DFT results

rev-vdW-DF2 gives the reaction Rh(EtCp)(cod)* + H* → Rh(cod)* + EtCpH* on Rh(111) precovered with 10.2 H per nm² (1.57 nm² cell, EtCpH: 1-ethylcyclopentadiene, cod: 1,5-cyclooctadiene) (remark: this method missed its lab check on clean surfaces' barriers; the barrier may be too high, as the path starts above the reactants' lowest state; the path may rise further; a lower path may have been missed; only an estimate, as no saddle converged) a reaction barrier referenced to the separately adsorbed reactants of 1.21 eV.
r2SCAN+rVV10//rev-vdW-DF2 predicts that the reaction Ir(C2H4)2(acac)* + H* → Ir(C2H4)2* + Hacac* on Ir(211) (Hacac: acetylacetone (enol), acac: acetylacetonate) (remark: the same calculation in rev-vdW-DF2 missed its lab check; DFT didn't follow the whole path) has a reaction barrier referenced to the separately adsorbed reactants of 0.89 eV.